Calculated properties

## dicobalt hexacarbonyl tert-butylacetylene adsorbed on bare α-quartz SiO2(0001), closed by siloxane bridges, undissociated, 0.70 molecules/nm²
ωB97M-V//r²SCAN+rVV10 results
remark: not checked against measurements
E_ads (negative for stable adsorption): -0.81 eV